Simulation summary

We ran DFT (r2SCAN) on Tb3CuGeSe7 [P63] and found that its B/G is 2.09, its longitudinal sound velocity is 3.69 km/s, its shear-wave speed c_s is 2.00 km/s, its mean sound velocity v_m is 2.23 km/s, its Debye characteristic temperature is 232 K and its κ_L,min is 0.52 W/m·K.

We ran DFT (r2SCAN) on MoMn3B4 [Pm] (remark: metallic, and in good metals electrons carry most of the heat) and found that its B/G is 1.32, its longitudinal sound velocity is 8.35 km/s, its shear-wave speed c_s is 5.12 km/s, its mean sound velocity v_m is 5.66 km/s, its Debye characteristic temperature is 808 K and its κ_L,min is 2.4 W/m·K.

When Nb3V3B4 [Amm2, no. 38] is calculated with DFT (r2SCAN) (remark: metallic, and in good metals electrons carry most of the heat), the B/G is 1.34, the longitudinal sound velocity is 8.56 km/s, the shear-wave speed c_s is 5.24 km/s, the mean sound velocity v_m is 5.79 km/s, the Debye characteristic temperature is 768 K and the κ_L,min is 2.1 W/m·K.

When NdAl3(BO3)4 (neodymium aluminum borate) [R32, no. 155] is calculated with DFT (r2SCAN), the B/G is 2.32, the longitudinal sound velocity is 8.73 km/s, the shear-wave speed c_s is 4.57 km/s, the mean sound velocity v_m is 5.11 km/s, the Debye characteristic temperature is 726 K and the κ_L,min is 2.3 W/m·K.

When La3MnBi5 [P63/mcm] is calculated with r²SCAN+rVV10 (remark: metallic, and in good metals electrons carry most of the heat), the B/G is 2.84, the longitudinal sound velocity is 2.96 km/s, the shear-wave speed c_s is 1.45 km/s, the mean sound velocity v_m is 1.63 km/s, the Debye characteristic temperature is 156 K and the κ_L,min is 0.34 W/m·K.

When Sr2Cu3Ga5 [P-4m2, no. 115] is calculated with DFT (r2SCAN) (remark: metallic, and in good metals electrons carry most of the heat), the B/G is 2.41, the longitudinal sound velocity is 4.13 km/s, the shear-wave speed c_s is 2.13 km/s, the mean sound velocity v_m is 2.39 km/s, the Debye characteristic temperature is 265 K and the κ_L,min is 0.65 W/m·K.

We ran DFT (r2SCAN) on LiTaO3 [P-1] and found that its B/G is 2.12, its longitudinal sound velocity is 4.47 km/s, its shear-wave speed c_s is 2.40 km/s, its mean sound velocity v_m is 2.68 km/s, its Debye characteristic temperature is 347 K and its κ_L,min is 0.97 W/m·K. Experimentally, LiTaO3 (R3c) has a longitudinal speed of sound of 6.19 km/s, a transverse speed of sound of 3.6 km/s and a Debye temperature of 452 K (single crystal, diffraction).

We ran r²SCAN+rVV10 on Na2PbBr4 [Cmmm, no. 65] and found that its B/G is 1.72, its longitudinal sound velocity is 2.56 km/s, its shear-wave speed c_s is 1.46 km/s, its mean sound velocity v_m is 1.63 km/s, its Debye characteristic temperature is 155 K and its κ_L,min is 0.31 W/m·K.

When Mo2Se3S [P3m1] is calculated with r²SCAN+rVV10, the B/G is 1.45, the longitudinal sound velocity is 3.97 km/s, the shear-wave speed c_s is 2.38 km/s, the mean sound velocity v_m is 2.63 km/s, the Debye characteristic temperature is 289 K and the κ_L,min is 0.66 W/m·K.

We ran DFT (r2SCAN) on RhSi2 [Cmce, no. 64] (remark: metallic, and in good metals electrons carry most of the heat) and found that its B/G is 2.43, its longitudinal sound velocity is 6.92 km/s, its shear-wave speed c_s is 3.56 km/s, its mean sound velocity v_m is 3.99 km/s, its Debye characteristic temperature is 488 K and its κ_L,min is 1.3 W/m·K.

When CrFe3As4 [Pm, no. 6] is calculated with DFT (r2SCAN) (remark: metallic, and in good metals electrons carry most of the heat), the B/G is 1.14, the longitudinal sound velocity is 4.71 km/s, the shear-wave speed c_s is 3.00 km/s, the mean sound velocity v_m is 3.30 km/s, the Debye characteristic temperature is 399 K and the κ_L,min is 0.99 W/m·K.

We ran DFT (r2SCAN) on Ca2Pt4Ga3As [P-4m2, no. 115] (remark: metallic, and in good metals electrons carry most of the heat) and found that its B/G is 3.85, its longitudinal sound velocity is 3.97 km/s, its shear-wave speed c_s is 1.74 km/s, its mean sound velocity v_m is 1.97 km/s, its Debye characteristic temperature is 221 K and its κ_L,min is 0.59 W/m·K.